DFT results

Al4Sb3As (space group P-43m), Ir on Al's site, an ordered alloy / DD-RSH-CAM (remark: a lower state may be missing) / highest stable charge 1 e
amorphous In-Ga oxide (In:Ga = 1:5), O atom (bonded to 3 Ga; 2.81 Å from the defect) at an O vacancy holding one H (charge +1; as H on metal; the missing O was bonded to 3 Ga; nearest metals Ga at 1.5 Å, Ga at 1.9 Å, Ga at 3.4 Å, Ga at 3.6 Å and Ga at 3.6 Å) / HSE06 on r²SCAN geometries (remark: such values missed their lab check; a learned potential made the glass; includes a lasting rearrangement of the glass) / quadrupole coupling C_Q of ¹⁷O 6.31 MHz
gas-phase protolysis RhCp(CO)2 + PH3 → Rh(PH2)(CO)2 + CpH / r²SCAN-D4//ωB97X-D3(BJ) (remark: the same calculation in ωB97M-V missed its lab check on transition metals' reaction enthalpies) / reaction enthalpy at 298 K 135.7 kJ/mol
NiAl (space group Pm-3m), randomly placed B atoms on Al sites, 6.1 per 100 lattice sites, or 12% of the Al sites / DFT (PBEsol) (remark: many defects may have changed form on relaxing) / typical distance from B to the nearest B 3.38 Å / typical distance from B to the nearest Al 2.60 Å / typical distance from B to the nearest Ni 2.06 Å / typical distance from Al to the nearest Al 2.74 Å / typical distance from Al to the nearest Ni 2.42 Å / typical distance from Ni to the nearest Ni 2.60 Å
Zr(CH3O)(MeCp)2(CH3) adsorbed on Al-terminated D023-ZrAl3(110) / rev-vdW-DF2 / zero-point energy change on adsorption 0.05 eV / net Bader charge on the adsorbate -0.28 e / work function change on adsorption (one adsorbate per 2.45 nm²) -0.77 eV / highest harmonic wavenumber of the adsorbate 3158 cm-1
amorphous Ga-Zn oxide (Ga:Zn = 1:5), Ga atom (with a share of the trapped electrons; neighbours O at 1.86, 1.87 and 1.88 Å; nearest metal Ga at 2.51 Å; 1.58 Å from the defect) at an O vacancy (charge 0; the missing O was bonded to 2 Ga and 1 Zn; nearest metals Ga at 1.6 Å, Ga at 1.8 Å, Zn at 2.5 Å, Zn at 3.0 Å and Zn at 3.4 Å) / r2SCAN meta-GGA (remark: not checked against measurements; a learned potential made the glass; with the core hole its sign may differ) / initial-state Ga 1s binding-energy shift (relative to its element's mean in the defect-free film) -0.04 eV / initial-state Ga 1s binding-energy shift (relative to the same atom without the defect) 0.17 eV
uncovered (111) face of iridium, band of the rock of CH3 bonded to Ga (the 3rd highest in wavenumber of 3 such; one mode per cell) at the reacting site after the step GaMe3 → GaMe2* + Me*, 1.0 nm² cell / DFT (PBEsol) (remark: not checked against measurements; the product may have lower forms) / infrared intensity (per cell, field normal to the surface) 0.0 km/mol
cubic indium antimonide (space group No. 216), in shear on (111) along [1-10], other stresses relaxed / r2SCAN meta-GGA / distance between the In-Sb neighbours that the load stretches most (at 17.5% shear strain) 2.869 Å / distance between the In-Sb neighbours that the load stretches most (at 21% shear strain) 2.881 Å / distance between the In-Sb neighbours that the load stretches most (at 24.5% shear strain) 2.894 Å / distance between the In-Sb neighbours that the load stretches most (at 28% shear strain) 2.906 Å / distance between the In-Sb neighbours that the load stretches most (at 31.5% shear strain) 2.917 Å / distance between the In-Sb neighbours that the load stretches most (at 35% shear strain) 2.927 Å
interstitial Cl in amorphous In2O3, mean over sites / r2SCAN meta-GGA (remark: a learned potential made the glass; not checked against measurements; a lower hop is often missed; one hop doesn't show how mobile it is) / lowest single-hop barrier (charge -1, Cl moves to another place) 1.72 eV
alpha-alumina, Ga substituting for Al neighboring Y substituting for Al, charge +1, spin 1/2, about C1 symmetry, nucleus: Y with 8 O at 2.07 to 3.07 Å, part of the defect, 4.24 Å from the atom with the most spin / HSE06 hybrid DFT / net spin on the atom (in its Voronoi cell) 0.005 electrons / net s spin on the atom (in its PAW sphere) 0.001 electrons / net p spin on the atom (in its PAW sphere) 0.008 electrons / net d spin on the atom (in its PAW sphere) 0.005 electrons / net f spin on the atom (in its PAW sphere) 0.002 electrons
α-cristobalite SiO2(101) with 4.9 Si-CH3 per nm², recoil ejection of Si(CH3) from the surface, kick along the outward normal to the group Si(CH3) as a whole, which has 3 Si-O bonds to the surface and whose Si lies 2.42 Å below the highest atom, 1.63 nm² cell at 0 K, one trajectory after a recoil of 27.35 eV, the departing fragment being the kicked atoms with any ligands that hung on them, less any that have broken away / r²SCAN molecular dynamics / force pulling the departing fragment back (at 4.89 fs) 9.91 eV/Å / force pulling the departing fragment back (at 9.84 fs) 12.22 eV/Å / force pulling the departing fragment back (at 15.82 fs) 9.60 eV/Å / force pulling the departing fragment back (at 23.05 fs) 6.52 eV/Å / force pulling the departing fragment back (at 31.38 fs) 6.78 eV/Å / force pulling the departing fragment back (at 220.41 fs) -0.95 eV/Å
α-PdCl2(110), ligand transfer Cl* + Hacac → acac* + HCl, which hands acac to a top Pd atom (originally bonded to 4 Cl), 1.55 nm² cell / RPBE//r²SCAN+rVV10 (remark: r2SCAN+rVV10 missed its lab check on barriers; a lower path may exist; the saddle may be that of another motion) / activation barrier (from the adsorbed state) 1.66 eV / transition-state energy (relative to the separated reactants) 2.02 eV / reverse barrier (from an intermediate) 0.13 eV